HSE06-D3(BJ)//r2SCAN+rVV10 run on hydroxylated m-HfO2(-111) slab carrying 2.3 terminal OH, 2.3 bridging OH and 2.3 H2O per square nanometre, reaction O-H* + HfCl4 → O-HfCl3* + HCl (first ligand exchange), lateral cell size 1.31 nm² (remark: not checked against measurements; other bonds change too) finished: ΔE from infinitely separated reactants to infinitely separated products = -1.56 eV
HSE06-D3(BJ)//r2SCAN+rVV10 run on unpassivated GaP(110) surface, etch step (*P)2(*PH)GaF → the surface without it + GaF(g) (GaF leaving; once the site has reacted with 1 HF), A = 1.25 nm² per surface cell (remark: not checked against measurements) finished: E_rxn to the isolated products = 3.25 eV, energy to desorb the gaseous product = 1.22 eV